Pt₂Te (platinum telluride) (P6₃/mmc) by r2SCAN -> slope of wavenumber versus pressure for the highest mode at the Brillouin zone centre 2.65 cm⁻¹ per GPa, mode Grüneisen parameter of the highest-frequency zone-center phonon 2.60, pressure-induced shift rate of the highest-frequency Raman peak 2.65 cm⁻¹ per GPa, minimum Grüneisen parameter of zone-center modes above 50 cm⁻¹ 2.00, bulk modulus K under hydrostatic loading 162 GPa, highest Γ-point phonon frequency without LO–TO splitting 165 cm-1
Hf₂Te (hafnium telluride) (P4/nmm) by r2SCAN+rVV10 -> slope of wavenumber versus pressure for the highest mode at the Brillouin zone centre 2.75 cm⁻¹ per GPa, mode Grüneisen parameter of the highest-frequency zone-center phonon 0.63, pressure-induced shift rate of the highest-frequency Raman peak 2.75 cm⁻¹ per GPa, minimum Grüneisen parameter of zone-center modes above 50 cm⁻¹ -0.78, bulk modulus K under hydrostatic loading 39 GPa, highest Γ-point phonon frequency without LO–TO splitting 168 cm-1